DFT results

compound, system, method, remark, result
(101)-oriented alpha-cristobalite SiO₂ with 4.9 Q3 Si-OH surface sites per nm², "band of the bend of OH bonded to Hf (mixed with the torsion of OH bonded to Si; one mode per cell) at the reacting site after the step Hf-O-H* + AlMe3 → Hf-O-AlMe2* + CH4 (earlier: HfCl4 binds at O-H and loses Cl as HCl, then H2O replaces the grafted group's Cl with OH, releasing HCl (three times)), simulation cell of 1.6 nm²", r²SCAN+rVV10, "such values missed their lab check in r2SCAN+rVV10; the product may have lower forms; less sure, as it couples to atoms that were held", vibrational frequency in the harmonic approximation 470 cm-1; harmonic wavenumber ν̃ of the deuterated analogue (D instead of H) 363 cm-1
"H-saturated Si(100)-2×1 (two H per dimer, one on each Si)", "band of the O-C stretch of CH3 bonded to O (mixed with the C-C stretch of CH2 bonded to C and Si; 3 modes per cell) at the reacting site after the step Si-H* + Si(nPr)(OMe)3 → Si-Si(nPr)(OMe)2* + MeOH, simulation cell of 1.2 nm²", r²SCAN+rVV10, the product may have lower forms, intensity-weighted centroid of the harmonic frequencies 1087 cm-1; harmonic wavenumber ν̃ of the deuterated analogue (D instead of H) 1039 cm-1
β-Si3N4(0001) with 6.0 NH2 and 6.0 NH per nm², "band of the N-C stretch of CH2 bonded to C and N (mixed with the N-C stretch of CH3 bonded to N; the higher in wavenumber of 2 such; one mode per cell) at the reacting site before the step N-Hf(NH2)(NEtMe)2* + NH3 → N-Hf(NH2)2(NEtMe)* + HNEtMe (earlier: Hf(NEtMe)4 binds at N-H and loses NEtMe as HNEtMe, then NH3 replaces the grafted group's NEtMe with NH2, releasing HNEtMe), 1.5 nm² cell", r²SCAN+rVV10, such values missed their lab check in r2SCAN+rVV10, vibrational frequency in the harmonic approximation 1167 cm-1